DFT results

According to PBEsol, In1 N1 P1 Tl1 in R3m (under an applied pressure of 6 GPa) has a change in volume of -6.304 %.
At the PBEsol level, MoB2 in P63/mmc (at 8 GPa) shows a change in volume of -2.410 %.